DFT results

With PBEsol, we obtain for AsBiK2Mg2 (P4mm, no. 99) a ΔHf of -0.57 eV per atom.

With MACE-MPA-0 (machine-learned potential), we obtain for Pt5Zn (C2/m) a ΔHf of -0.22 eV per atom.

Calculations on BInZr3 (Pm-3m, no. 221) with LDA yield a ΔHf of -0.44 eV per atom.

With r²SCAN, we obtain for SnSrTe4Tl2 (I-42m, no. 121) a ΔHf of -0.73 eV per atom.